Simulation summary

GAM run on Cd4ZnTe5 (space group I-4, #82), (100)-oriented surface, 20.2 Å film finished: calculated bandgap energy = 0.76 eV [expt.: Cd0.8Zn0.2Te (alloy, F-43m): optical gap 1.57 eV (300 K, transmission cut-on energy, optical transmission)]
DFT-HSE06 run on Al7N2As5 (space group Cm), Te substituting for As (site 3 of 3), 1 in 10 finished: calculated largest gap near E_F = 0.216 eV, calculated HOMO-LUMO gap = 0.000 eV
r²SCAN+rVV10 run on PbCdSTe (space group Pmm2, #25), point defect Cd_Te^× (next to 2 Cd and 4 Pb), 32-atom cell finished: avg. 1NN radial relaxation around the defect (+ outward, − inward) = -0.049 angstrom, largest host-atom relaxation distance = 0.511 angstrom
SOGGA run on MgLaSn (space group I4/mmm), (100) surface, 6.8 Å film (remark: doubtful) finished: density of states within about 0.2 eV of the Fermi energy = 0.965 states/eV per atom
PBEsol+D3(BJ) run on CsNaPH (space group P3m1, #156), point defect Mg_Na, 1 in 9 (remark: doubtful: it includes the strain energy of another functional's geometry) finished: ΔE_sub = 0.75 eV
DFT-PBEsol run on HfZr2Ti2N5 (space group I4mm, #107) (remark: without LO-TO splitting) finished: highest-frequency Γ mode without LO–TO splitting = 636 1/cm
DFT-HSE06 run on ScAuZnIn (space group F-43m, #216), (110)-oriented surface, 7.0 Å film (remark: doubtful) finished: density of states within about 0.2 eV of the Fermi energy = 0.485 states/eV per atom
DFT (LDA) run on MoReS2Se2 (space group Pm, #6), atomically thin sheet, 2 layers finished: work function Φ = 4.53 eV
DFT-PBEsol run on La4AsTe7 (space group P-4m2, #115), point defect H_i^×, 24-atom cell, from the pure elements finished: formation enthalpy = 1.09 eV
DFT-r2SCAN run on La2YNi2B2N3 (space group I4/mmm, #139), point defect O_N (next to 1 B), 1 in 15 finished: unit-cell edge length a = 3.646 angstrom, lattice parameter c = 20.11 angstrom, avg. dopant–NN distance = 1.518 angstrom, lattice volume change on a per-atom basis = 0.076 %
DFT-PBEsol run on BeHg3S4 (space group I-42m, #121), (100)-oriented surface, 8.4 Å film finished: γ_surf = 0.59 J m-2
DFT-HSE06 run on NbPd2, slab cut parallel to the (010) plane, about 10 Å thick, with Pt for the outermost Pd finished: calculated bandgap energy = 0.00 eV
DFT-PBEsol run on Co2AgZn9 (space group P4/mmm), neutral Ag-on-Co antisite, 48-atom cell finished: density of states within about 0.4 eV of the Fermi energy = 0.424 states/eV per atom
DFT-PBEsol run on Rb4KI5 (space group Immm, #71), point defect V_I^× (site 1 of 3), 30-atom cell, from the pure elements finished: formation enthalpy = 3.66 eV
DFT-r2SCAN run on BaGe7P12 (space group R-3, #148), point defect Al_Ge (6-fold site), 1 in 14 finished: unit-cell edge length a = 12.73 angstrom, lattice parameter c = 9.329 angstrom, mean dopant–neighbour distance over the 6 closest atoms = 2.546 angstrom, lattice volume change on a per-atom basis = -0.031 %
DFT-HSE06 run on Ba3Nb2CrO9 (space group P-3m1, #164) finished: calculated bandgap energy = 0.00 eV
DFT-PBEsol run on ScIrCoSn (space group F-43m, #216), (110)-oriented surface, 4.4 Å film finished: magnetic moment = 0.00 μ_B/atom
SOGGA run on La3Pt4 (space group R-3, #148), point defect Co_Pt (site 2 of 3), 1 in 16 (remark: doubtful: it includes the strain energy of another functional's geometry) finished: ΔE_sub = 2.17 eV
HISS run on CoPdSb2 (space group P-3m1), (10-10) surface, 10.3 Å film finished: density of states within about 0.2 eV of the Fermi energy = 0.307 states/eV per atom
MGGAC run on Fe2PdAl2B2 (space group Cmmm, #65), point defect V_B^×, 35-atom cell finished: density of states within about 0.4 eV of the Fermi energy = 0.368 states/eV per atom, electron spin polarization in an energy window around E_F = -11.64 %, maximum local spin moment = 1.624 Bohr magnetons
SG4 run on BaCo2Ga9 (space group P6/mmm) finished: density of states within about 0.4 eV of the Fermi energy = 0.230 states/eV per atom
DFT-PBEsol run on Zr2N2O (space group I4/mmm, #139), (100)-oriented surface, 10.0 Å film finished: electron affinity (EA) = 2.72 eV
TASK run on InAl4PSb4 (space group I-4) finished: electron effective mass m* = 0.30 m0
SOGGA11 run on LaYTa2O8 (space group C2, #5) finished: electron effective mass m* = 1.71 m0